Calculated properties

formula & case & method & remark & result \\
\hline
bare monoclinic HfO2(-111) & surface Hf atom (bonded to 6 O, and to F of the adsorbate; 1.1 Å below the adsorbate-free surface's top heavy atom; one of 2 alike) beside intact adsorbed MoF6, coverage 0.76 per nm² & HSE06 ΔSCF on r²SCAN+rVV10 geometries & its lab check passed, but had no case like this; its calibration, in a metal, may not carry over; at best metastable, as a reacted form is lower; less sure for a transition metal in a compound & BE(Hf 4f7/2) relative to E$_{vac}$ of the surface prior to adsorption (single-line experimental calibration) 21.83 eV \\
β-Si$_{3}$N$_{4}$(0001) slab terminated by 6.0 NH$_{2}$ and 6.0 NH per square nanometer of surface & Hf atom (in C2H10HfN3; bonded to 3 N, and to 3 N of the surface) of the adsorbed product of the step N-Hf(NH2)(NMe2)2* + NH3 → N-Hf(NH2)2(NMe2)* + HNMe2 (earlier: Hf(NMe2)4 binds at N-H and loses NMe2 as HNMe2, then NH3 replaces the grafted group's NMe2 with NH2, releasing HNMe2), adsorbed at a surface density of 0.67 × 10¹⁴ per cm² & PBEsol ΔSCF on r²SCAN+rVV10 geometries & its lab check passed, but had no case like this; its calibration, in a metal, may not carry over; the product may have lower forms; less sure for a transition metal in a compound & BE(Hf 4f7/2) relative to E$_{vac}$ of the surface prior to adsorption (single-line experimental calibration) 18.88 eV \\
(101)-oriented α-cristobalite SiO$_{2}$ with a single-silanol surface concentration of 4.9 × 10¹⁴ cm⁻² & Hf atom (in C6H18HfN3; bonded to 3 N, and to 2 O of the surface) of the adsorbed product of the step O-H* + HfCp(NMe2)3 → O-Hf(NMe2)3* + CpH, adsorbed at a surface density of 0.61 × 10¹⁴ per cm² & PBEsol ΔSCF on r²SCAN+rVV10 geometries & its lab check passed, but had no case like this; its calibration, in a metal, may not carry over; the product may have lower forms; less sure for a transition metal in a compound & BE(Hf 4f7/2) relative to E$_{vac}$ of the surface prior to adsorption (single-line experimental calibration) 20.72 eV \\
bare (10$\bar{1}$0) face of GaN & Hf atom (in Cl3Hf; bonded to 3 Cl, and to 2 N and Ga of the surface) of the adsorbed product of the step HfCl4 → HfCl3* + Cl*, adsorbed at a surface density of 1.01 × 10¹⁴ per cm² & HSE06 ΔSCF on r²SCAN+rVV10 geometries & its lab check passed, but had no case like this; its calibration, in a metal, may not carry over; the product may have lower forms; less sure, as electrons probably drifted into a level that the hole pulls down; less sure for a transition metal in a compound & BE(Hf 4f7/2) relative to E$_{vac}$ of the surface prior to adsorption (single-line experimental calibration) 22.06 eV \\
bare Co(0001) & Hf atom (in Cl3Hf; bonded to 3 Cl, and to 2 Co of the surface) of the adsorbed product of the step HfCl4 → HfCl3* + Cl*, coverage 1.19 per nm² & RPBE ΔSCF on r²SCAN+rVV10 geometries & its lab check passed, but had no case like this; its calibration, in a metal, may not carry over; the product may have lower forms; less sure for a transition metal in a compound & Hf 4f7/2 XPS peak position on a Fermi-referenced binding-energy scale calibrated with one measured line 15.63 eV \\
bare Si(111), with adatoms and rest atoms (2×2) & Hf atom (in Cl3Hf; bonded to 3 Cl, and to 2 Si of the surface) of reacted HfCl4 (split into Cl3Hf (on Si) and Cl (on Si)), coverage 0.65 per nm² & PBEsol ΔSCF on r²SCAN+rVV10 geometries & its lab check passed, but had no case like this; the real surface's full reconstruction is left out; its calibration, in a metal, may not carry over; other products may be lower; less sure, as electrons probably drifted into a level that the hole pulls down; less sure for a transition metal in a compound & BE(Hf 4f7/2) relative to E$_{vac}$ of the surface prior to adsorption (single-line experimental calibration) 20.70 eV \\
bare Cu(111) surface & Hf atom (bonded to 3 N and 5 C) of intact adsorbed HfCp(NMe2)3, adsorbed at a surface density of 0.67 × 10¹⁴ per cm² & PBEsol ΔSCF on r²SCAN+rVV10 geometries & its lab check passed, but had no case like this; its calibration, in a metal, may not carry over; less sure for a transition metal in a compound & Hf 4f7/2 XPS peak position on a Fermi-referenced binding-energy scale calibrated with one measured line 15.89 eV \\
Ru(0001), with a quarter layer of O in hcp hollows (2×2) & Hf atom (bonded to 4 F, and to O of the surface) of intact adsorbed HfF4, coverage 0.99 per nm² & r²SCAN ΔSCF on r²SCAN+rVV10 geometries & its lab check passed, but had no case like this; its calibration, in a metal, may not carry over; less sure for a transition metal in a compound & Hf 4f7/2 XPS peak position on a Fermi-referenced binding-energy scale calibrated with one measured line 16.51 eV \\
clean monoclinic ZrO$_{2}$($\bar{1}$11) surface & Hf atom (bonded to 4 Cl, and to 2 O of the surface) of intact adsorbed HfCl4, adsorbed at a surface density of 0.75 × 10¹⁴ per cm² & HSE06 ΔSCF on r²SCAN+rVV10 geometries & its lab check passed, but had no case like this; partly dissociated, with a bond stretched by over 18%; its calibration, in a metal, may not carry over; less sure for a transition metal in a compound & BE(Hf 4f7/2) relative to E$_{vac}$ of the surface prior to adsorption (single-line experimental calibration) 22.14 eV \\
clean (110) face of TiO$_{2}$ in the rutile structure & Hf atom (in Cl3Hf; bonded to 3 Cl, and to 3 O of the surface) of the adsorbed product of the step HfCl4 → HfCl3* + Cl*, adsorbed at a surface density of 0.87 × 10¹⁴ per cm² & r²SCAN ΔSCF on r²SCAN+rVV10 geometries & its lab check passed, but had no case like this; its calibration, in a metal, may not carry over; the product may have lower forms; less sure for a transition metal in a compound & BE(Hf 4f7/2) relative to E$_{vac}$ of the surface prior to adsorption (single-line experimental calibration) 22.56 eV \\
AlN (10$\bar{1}$0) face with all top aluminum sites singly occupied by NH$_{2}$ and all top nitrogen sites singly occupied by hydrogen & Hf atom (in C9H24HfN3; bonded to 3 N, and to 2 N of the surface) of the adsorbed product of the step N-H* + Hf(NEtMe)4 → N-Hf(NEtMe)3* + HNEtMe, adsorbed at a surface density of 1.08 × 10¹⁴ per cm² & HSE06 ΔSCF on r²SCAN+rVV10 geometries & its lab check passed, but had no case like this; its calibration, in a metal, may not carry over; the product may have lower forms; less sure for a transition metal in a compound & BE(Hf 4f7/2) relative to E$_{vac}$ of the surface prior to adsorption (single-line experimental calibration) 19.03 eV \\